MgZn3Se2Te2 (Cm) by PBEsol (remark: without LO-TO splitting) -> highest zone-center phonon frequency 280 cm-1
TiNbC (R3m) by HSE06 -> calculated band gap 0.0 eV